DFT results

HCOO adsorbed on Ir(111) precovered with 1.9 hfac per nm², 1.61 nm² cell, hfac: hexafluoroacetylacetonate
functional: RPBE//rev-vdW-DF2
remark: the same calculation in rev-vdW-DF2 missed its lab check on clean surfaces; the clean surface's cell may differ in width
change in adsorption energy from the clean surface (positive if weaker): 0.28 eV

a Ga vacancy near the interface of SiO2 on the polar faces of GaN, 3.3 Å into the GaN from interface 1, the Ga face, (0001), of GaN against SiO2, at a site bonded to 4 N
functional: HSE06 hybrid DFT
remark: one site in one model; not converged with the cell's size; this method missed its lab check
vertical level above valence band of GaN (charge -2 to -3): 2.91 eV
relaxation energy after the vertical transition (charge -2 to -3): 0.72 eV
vertical level above valence band of GaN (charge -3 to -2): 1.60 eV
relaxation energy after the vertical transition (charge -3 to -2): 0.59 eV
mass-weighted displacement ΔQ between the charge states (-2/-3): 1.8 amu^½ Å

(0001)-oriented α-Al$_{2}$O$_{3}$ with its surface hydroxylated to 15.3 bridging OH per nm², C atom (in a molecule with no bond to the surface; bonded to 2 H, O and C; one of 4 alike) of intact adsorbed Si(OEt)4, at a coverage of 0.73/nm²
functional: HSE06 ΔSCF on r2SCAN+rVV10 geometries
remark: its lab check passed, but had no case like this
core-level C 1s binding energy (from the vacuum level of the adsorbate-free surface, calibrated to one measured line): 291.20 eV

tetrakis(dimethylamino)hafnium on a pristine ZrN(100) surface, intact molecule, surface coverage 0.73 nm^-2
functional: r2SCAN+rVV10
net Bader charge on the adsorbate: -0.46 e
work function change on adsorption: -0.14 eV

amorphous indium gallium zinc oxide with an atomic ratio of In:Ga:Zn = 1:4:1, In atom (bonded to 6 O; 2.77 Å from the defect) at an O vacancy with one H 2.6 Å away (charge -1; as H on metal; the missing O was bonded to 1 In and 2 Ga; the metals nearest to the vacant site are Ga at 1.4 Å, In at 1.9 Å, Ga at 2.1 Å, Zn at 3.1 Å and Ga at 3.4 Å)
functional: r2SCAN meta-GGA
remark: such values missed their lab check, which had only other elements; a learned potential made the glass; metals trap two of the electrons, and in HSE06 such forms are almost never as stable as charge +1
quadrupole coupling C_Q of ¹¹⁵In: 169 MHz
field-gradient asymmetry η: 0.41

shorted FeCAP made of (001)-oriented Pca21 Hf$_{0.5}$Zr$_{0.5}$O$_{2}$ and (111)-oriented, tantalum-terminated TaC electrodes, 8 cation planes thick, ordered alloy, rock-salt TaC strained to fit the film, abrupt single-domain model, polarization counted from cubic fluorite, polarized from bottom to top, with one O moved from the film's outermost layer into the electrode at the bottom interface, one per 79 Å², neutral cell
functional: r2SCAN+rVV10
remark: not checked against measurements
number of electrons that the defect gives the bottom electrode's own atoms (Bader): -0.11
number of electrons that the defect gives the top electrode's own atoms (Bader): -0.12
Bader charge of the moved O: -1.30 e
depth of the moved O past the electrode's first metal plane: 2.05 Å

6-cation-layer rutile (P42/mnm) TiO$_{2}$(101) slab in vacuum, 2×1 periodicity, each surface with 1 × (3 O swapped for 2 N) per 50 Å² cell
functional: r2SCAN+rVV10
remark: not checked against measurements
surface energy (mean of both faces, relative to the crystal and free NH3 and H2O at 0 K): 2.55 J/m²
energy change from the bare film (per 3 O replaced by 2 N, taking up NH3 and giving off H2O, negative if favorable): 3.398 eV
magnitude of the difference between its faces' vacuum levels: 0.00 eV
change in ionisation energy from the bare film (from the bulk band edge, mean of both faces): 0.51 eV

a-Al$_{2}$O$_{3}$/a-InGa$_{3}$Zn$_{2}$O$_{8}$ stack, O atom (bonded to 1 H at 0.97 Å, 1 Ga at 1.95 Å and 2 Zn at 2.02 to 2.10 Å; bonded to the added H; 2.4 Å into the amorphous InGa3Zn2O8 from the interface) at W on Ga's site with added H (charge +4; 2.5 Å into the amorphous InGa3Zn2O8 from the interface) in a stack
functional: PBEsol ΔSCF on HSE06 geometries
remark: atoms' shifts narrowly missed their lab check; one small model of the interface; includes a wider rearrangement of the stack; an unsure alignment; a lower structure may be missing
core-level O 1s binding-energy shift (relative to the same atom without the defect): 2.89 eV
initial-state part of the O 1s shift (relative to the same atom without the defect): 2.36 eV
final-state (screening) part of the O 1s shift (relative to the same atom without the defect): 0.53 eV

monoclinic HfO2 in P21/c, N on O's site next to Zr on Hf's site, charge 0, spin 1/2, on the O site with 3 Hf at a mean 2.08 Å, about C1 symmetry, nucleus: O with 3 Hf at 2.14 to 2.26 Å and 1 Zr at 2.25 Å, 2.97 Å from the atom with the most spin
functional: HSE06 hybrid DFT
remark: this charge is never the stable one
net p spin on the atom (in its PAW sphere): 0.011 electrons

single-layer TaOCl$_{2}$ with the NbOI$_{2}$-type structure, optimized from a polar starting geometry
functional: r2SCAN+rVV10
remark: this method missed its lab check; it has no polar well
polar displacement of the metals along the metal-oxygen chain axis: 0.000 Å

(101) surface of α-cristobalite SiO$_{2}$ with a single-silanol density of 4.9 nm⁻², N atom (in C6H18N3Zr; bonded to 2 C and Zr; one of 2 alike) of the adsorbed product of the step O-Zr(NEtMe)3* + NH3 → O-Zr(NH2)(NEtMe)2* + HNEtMe (earlier: Zr(NEtMe)4 binds at O-H and loses NEtMe as HNEtMe), at a coverage of 0.61/nm²
functional: PBEsol ΔSCF on r2SCAN+rVV10 geometries
remark: not checked against measurements; the product may have lower forms
core-level N 1s binding-energy shift (relative to N bonded to 2 C and Zr in gaseous Zr(NEtMe)4): 0.20 eV

a-GaZnO (Ga:Zn = 5:1), O atom (bonded to 3 Ga; 2.33 Å from the defect) at an O vacancy with one H 2.8 Å away (charge -1; as H on metal; the missing O was bonded to 3 Ga; the metals nearest to the vacant site are Ga at 1.5 Å, Ga at 1.6 Å, Ga at 2.3 Å, Ga at 2.9 Å and Ga at 3.1 Å)
functional: HSE06 on r2SCAN geometries
remark: such values missed their lab check; a learned potential made the glass; metals trap two of the electrons
quadrupole coupling C_Q of ¹⁷O: 6.33 MHz